Formula  Case  Method  Remark  V_Ir formation energy [eV]
Ir self-diffusion along the coincidence interface of Ir(111) with bcc Ta(110)  6:5 surface unit cells, twist angle 19.5°, in-plane strain in Ta of 0.8% and -1.3%  r²SCAN  this method missed its lab check; an idealized interface; metastable, as the host can rebuild around the defect  1.45